DFT results

compound & symmetry & method & result \\
\hline
InY$_{2}$ & P6$_{3}$/mmc & r2SCAN meta-GGA & unscreened plasma energy of free electrons 2.65 eV; least unscreened plasma energy over polarisations 2.34 eV; lowest plasmon 12.77 eV; sunlight absorbed by an opaque piece 50 %; daylight through a 10 nm film 33 %; width of hyperbolic range 0.00 eV \\
CaY3Si8 & P-4m2 & r2SCAN meta-GGA & unscreened plasma energy of free electrons 4.69 eV; least unscreened plasma energy over polarisations 3.45 eV; lowest plasmon 15.74 eV; plasmonic quality −ε1/ε2 at 633 nm 0.21; sunlight absorbed by an opaque piece 38 %; daylight through a 10 nm film 24 % \\
ZnRh$_{3}$La$_{2}$P$_{4}$ & P-4m2 & r2SCAN meta-GGA & unscreened plasma energy of free electrons 4.07 eV; least unscreened plasma energy over polarisations 2.50 eV; lowest plasmon 16.56 eV; sunlight absorbed by an opaque piece 49 %; daylight through a 10 nm film 36 %; width of hyperbolic range 0.00 eV \\
Au$_{3}$Ag$_{2}$Ge & P2$_{1}$/m & r2SCAN meta-GGA & unscreened plasma energy of free electrons 5.39 eV; least unscreened plasma energy over polarisations 4.42 eV; plasmonic quality −ε1/ε2 at 633 nm 0.40; sunlight absorbed by an opaque piece 31 %; daylight through a 10 nm film 18 %; width of hyperbolic range 0.00 eV \\
GaZnAu$_{6}$ & P-1 & r2SCAN meta-GGA & unscreened plasma energy of free electrons 6.77 eV; least unscreened plasma energy over polarisations 6.32 eV; plasmonic quality −ε1/ε2 at 633 nm 1.4; sunlight absorbed by an opaque piece 22 %; daylight through a 10 nm film 25 %; width of hyperbolic range 0.00 eV \\
ordered NiIn$_{0.5}$Ga$_{0.5}$ & P6$_{3}$/mmc & r2SCAN meta-GGA & unscreened plasma energy of free electrons 5.80 eV; least unscreened plasma energy over polarisations 4.62 eV; lowest plasmon 13.78 eV; sunlight absorbed by an opaque piece 43 %; daylight through a 10 nm film 29 %; width of hyperbolic range 0.00 eV \\
Pd$_{3}$Ag$_{2}$Se$_{6}$ & C2/m & r2SCAN meta-GGA & unscreened plasma energy of free electrons 3.32 eV; least unscreened plasma energy over polarisations 2.95 eV; lowest plasmon 17.35 eV; plasmonic quality −ε1/ε2 at 633 nm 0.45; sunlight absorbed by an opaque piece 37 %; daylight through a 10 nm film 27 % \\
AuCu$_{4}$Sc$_{5}$ & P4/mmm & r2SCAN meta-GGA & unscreened plasma energy of free electrons 4.99 eV; least unscreened plasma energy over polarisations 4.17 eV; lowest plasmon 12.74 eV; plasmonic quality −ε1/ε2 at 633 nm 0.49; sunlight absorbed by an opaque piece 40 %; daylight through a 10 nm film 55 % \\
In$_{2}$AgMgSr & Imm2 & r2SCAN meta-GGA & unscreened plasma energy of free electrons 5.36 eV; least unscreened plasma energy over polarisations 5.20 eV; lowest plasmon 10.75 eV; plasmonic quality −ε1/ε2 at 633 nm 0.12; sunlight absorbed by an opaque piece 38 %; daylight through a 10 nm film 26 % \\
Sc2AsS & R-3m & r2SCAN meta-GGA & unscreened plasma energy of free electrons 4.93 eV; least unscreened plasma energy over polarisations 4.85 eV; lowest plasmon 18.64 eV; sunlight absorbed by an opaque piece 55 %; daylight through a 10 nm film 53 %; width of hyperbolic range 0.00 eV \\
Bi$_{4}$AuRh$_{3}$Sr$_{2}$ & P-4m2 & r²SCAN+rVV10 & unscreened plasma energy of free electrons 3.86 eV; least unscreened plasma energy over polarisations 2.14 eV; lowest plasmon 11.71 eV; plasmonic quality −ε1/ε2 at 633 nm 0.32; sunlight absorbed by an opaque piece 43 %; daylight through a 10 nm film 42 % \\
MgLa$_{2}$CaO & P4/mmm & r²SCAN+rVV10 & unscreened plasma energy of free electrons 3.31 eV; least unscreened plasma energy over polarisations 2.84 eV; lowest plasmon 10.91 eV; plasmonic quality −ε1/ε2 at 633 nm 0.43; sunlight absorbed by an opaque piece 43 %; daylight through a 10 nm film 36 % \\
SnTiY & P4/nmm & r2SCAN meta-GGA & unscreened plasma energy of free electrons 2.60 eV; least unscreened plasma energy over polarisations 1.66 eV; lowest plasmon 14.42 eV; sunlight absorbed by an opaque piece 52 %; daylight through a 10 nm film 25 %; width of hyperbolic range 0.00 eV \\
Sn$_{4}$PdSc & I4/mcm & r2SCAN meta-GGA & unscreened plasma energy of free electrons 3.78 eV; least unscreened plasma energy over polarisations 3.71 eV; lowest plasmon 14.35 eV; plasmonic quality −ε1/ε2 at 633 nm 0.19; sunlight absorbed by an opaque piece 38 %; daylight through a 10 nm film 21 % \\
Cu$_{3}$Sr$_{5}$ & I4/mcm & r2SCAN meta-GGA & unscreened plasma energy of free electrons 2.12 eV; least unscreened plasma energy over polarisations 2.07 eV; lowest plasmon 6.36 eV; plasmonic quality −ε1/ε2 at 633 nm 1.0; sunlight absorbed by an opaque piece 35 %; daylight through a 10 nm film 48 % \\
AlGaIrCa & C2/m & r2SCAN meta-GGA & unscreened plasma energy of free electrons 4.58 eV; least unscreened plasma energy over polarisations 2.44 eV; lowest plasmon 14.78 eV; plasmonic quality −ε1/ε2 at 633 nm 0.68; sunlight absorbed by an opaque piece 41 %; daylight through a 10 nm film 42 % \\